Relaxed structures from a DFT study of a free-standing 0.59 nm diameter [100] nanowire of Nb3Al (Pm-3n); 8 atoms per repeat

They can include metastable forms, forms that only their symmetry keeps from distorting, and reference structures, such as a clean host or a free molecule. Many lattices were held, and may come from another functional.

A wire (2 Al and 6 Nb atoms), relaxed in PBEsol:
8
Lattice="5.2049 0 0 0 16.6 0 0 -8.3 14.376" pbc="T F F"
Al 0 3.158 5.505
Nb 2.602 4.427 5.663
Nb 2.602 2.061 6.025
Nb 0 5.675 6.91
Nb 1.301 3.366 7.972
Nb 3.904 3.366 7.972
Al 2.602 5.833 8.18
Nb 0 5.314 9.277

A wire (2 Al and 6 Nb atoms, spin-polarized), relaxed in r2SCAN:
8
Lattice="5.2049 0 0 0 16.6 0 0 -8.3 14.376" pbc="T F F"
Al 0 3.159 5.503
Nb 2.602 4.427 5.642
Nb 2.602 2.035 6.002
Nb 0 5.695 6.91
Nb 1.301 3.355 7.983
Nb 3.904 3.355 7.983
Al 2.602 5.835 8.177
Nb 0 5.337 9.302
